DFT results

Formula & System & Theory & Remark & Result \\
\hline
diamond (Fd-3m) with Te on 0.781% of the C sites (1.4×10²¹ cm⁻³) & periodic array of neutral dopants, at the undoped r2SCAN lattice, site symmetry 3m, no spin-orbit coupling & TASK on r2SCAN geometries & not checked against measurements; another form is close in energy, and other methods may prefer it & computed average energy of the dopant-induced band in the gap above Ev 3.59 eV; computed lower edge of the impurity band (IB) in the bandgap relative to EV 3.28 eV; computed E_top − E_VBM for the impurity band in the gap 3.79 eV; occupied fraction of the impurity-derived gap states 100 %; percentage tellurium character of the dopant-induced band in the gap 34 %; weight on the first coordination shell of Te of the impurity band (IB) within the bandgap 31 % \\
SiGe (F-43m) at a substitutional Se doping level of 3.7×10²⁰ cm⁻³ (Si-site dopant fraction x = 1.56%) & chemically ordered alloy, ordered neutral dopants, lattice constants fixed at pristine r2SCAN values, dopant site symmetry -43m, SOC neglected & LAK on r2SCAN geometries & not checked against measurements; its carriers are neither clearly free nor bound & computed average energy of the dopant-induced band in the gap above Ev 0.92 eV; computed lower edge of the impurity band (IB) in the bandgap relative to EV 0.56 eV; computed E_top − E_VBM for the impurity band in the gap 1.03 eV; occupied fraction of the impurity-derived gap states 98 %; percentage selenium character of the dopant-induced band in the gap 12 %; weight on the first coordination shell of Se of the impurity band (IB) within the bandgap 44 % \\
rutile GeO2 (P42/mnm) with Ce at 4.17% of the Ge positions and a dopant density of 1.5 × 10²¹ /cm³ & neutral dopants repeated periodically, r2SCAN lattice constants of the undoped host, site symmetry mmm (D2h), SOC neglected & r2SCAN & not checked against measurements; another form is close in energy, and other methods may prefer it & computed average energy of the dopant-induced band in the gap above Ev 2.57 eV; computed lower edge of the impurity band (IB) in the bandgap relative to EV 2.57 eV; computed E_top − E_VBM for the impurity band in the gap 2.57 eV; occupied fraction of the impurity-derived gap states 0.0 %; percentage cerium character of the dopant-induced band in the gap 99 %; weight on the first coordination shell of Ce of the impurity band (IB) within the bandgap 0.0 % \\